monoclinic ZrO2 (space group P21/c), Cl on O's site next to Nb on Zr's site, charge -1, spin 1/2, on the O site with 3 Zr at a mean 2.09 Å, about C1 symmetry, nucleus: Zr with 7 O at 2.11 to 2.31 Å, 3.02 Å from the atom with the most spin; r2SCAN on HSE06 geometries (remark: hardly checked against measurements for such a metal; the isotropic part lacks core polarization; in a test radical the isotropic part was over 25% off the all-electron value); anisotropic component (A∥ − A_iso)/2 of the ⁹¹Zr hyperfine tensor 1.63 MHz